DFT results

crystal; system; functional; remark; result
gaseous Zr(MeCp)2; name: bis(methylcyclopentadienyl)zirconium; ωB97M-V//ωB97X-D3(BJ); -; "Zr 4d weight in the hole orbital created by vertical ionization 78 %; C 2p weight in the hole orbital created by vertical ionization 18 %; r_rms of the orbital vacated on vertical ionisation 1.8 angstrom"
gaseous ZrCl(NMe2)2; name: chlorobis(dimethylamido)zirconium; ωB97M-V//ωB97X-D3(BJ); -; "Zr 4d weight in the hole orbital created by vertical ionization 68 %; Zr 5s weight in the hole orbital created by vertical ionization 28 %; r_rms of the orbital vacated on vertical ionisation 1.7 angstrom"
gaseous Zr(SH); name: (sulfanyl)zirconium; ωB97M-V//ωB97X-D3(BJ); a ground state's spin is unsure; "Zr 4d weight in the hole orbital created by vertical ionization 66 %; Zr 5s weight in the hole orbital created by vertical ionization 26 %; fraction of the orbital vacated by vertical ionization not spanned by the occupied free-atom shells 5 %; r_rms of the orbital vacated on vertical ionisation 1.7 angstrom"
gaseous ZrCl2(OtBu); name: (tert-butoxo)dichlorozirconium; ωB97M-V//ωB97X-D3(BJ); -; "Zr 4d weight in the hole orbital created by vertical ionization 68 %; Zr 5s weight in the hole orbital created by vertical ionization 26 %; fraction of the orbital vacated by vertical ionization not spanned by the occupied free-atom shells 4 %; r_rms of the orbital vacated on vertical ionisation 1.6 angstrom"
gaseous Zr(NEt2)2; name: bis(diethylamido)zirconium; ωB97M-V//ωB97X-D3(BJ); "a ground state's spin is unsure; spin-contaminated; not a one-electron transition, so may not be a spectrum's first strong band"; "Zr 4d weight in the hole orbital created by vertical ionization 52 %; Zr 5s weight in the hole orbital created by vertical ionization 44 %; r_rms of the orbital vacated on vertical ionisation 1.9 angstrom"
gaseous ZrI3; name: zirconium triiodide; ωB97M-V//ωB97X-D3(BJ); -; "Zr 4d weight in the hole orbital created by vertical ionization 77 %; Zr 5s weight in the hole orbital created by vertical ionization 17 %; fraction of the orbital vacated by vertical ionization not spanned by the occupied free-atom shells 5 %; r_rms of the orbital vacated on vertical ionisation 1.5 angstrom"
gaseous ZrOBr; name: bromooxozirconium; ωB97M-V//ωB97X-D3(BJ); -; "Zr 4d weight in the hole orbital created by vertical ionization 47 %; Zr 5s weight in the hole orbital created by vertical ionization 45 %; fraction of the orbital vacated by vertical ionization not spanned by the occupied free-atom shells 6 %; r_rms of the orbital vacated on vertical ionisation 1.8 angstrom"
gaseous ZrCpBr2; name: dibromo(cyclopentadienyl)zirconium; ωB97M-V//ωB97X-D3(BJ); -; "Zr 4d weight in the hole orbital created by vertical ionization 77 %; Zr 5s weight in the hole orbital created by vertical ionization 14 %; C 2p weight in the hole orbital created by vertical ionization 4 %; r_rms of the orbital vacated on vertical ionisation 1.6 angstrom"
gaseous ZrCl2(NH2); name: amidodichlorozirconium; ωB97M-V//ωB97X-D3(BJ); -; "Zr 4d weight in the hole orbital created by vertical ionization 69 %; Zr 5s weight in the hole orbital created by vertical ionization 26 %; r_rms of the orbital vacated on vertical ionisation 1.6 angstrom"
gaseous Zr(SH)2; name: bis(sulfanyl)zirconium; ωB97M-V//ωB97X-D3(BJ); a ground state's spin is unsure; "Zr 4d weight in the hole orbital created by vertical ionization 47 %; Zr 5s weight in the hole orbital created by vertical ionization 46 %; fraction of the orbital vacated by vertical ionization not spanned by the occupied free-atom shells 4 %; r_rms of the orbital vacated on vertical ionisation 1.8 angstrom"
gaseous ZrMeF; name: fluoro(methyl)zirconium; ωB97M-V//ωB97X-D3(BJ); a ground state's spin is unsure; "Zr 4d weight in the hole orbital created by vertical ionization 90 %; fraction of the orbital vacated by vertical ionization not spanned by the occupied free-atom shells 7 %; r_rms of the orbital vacated on vertical ionisation 1.4 angstrom"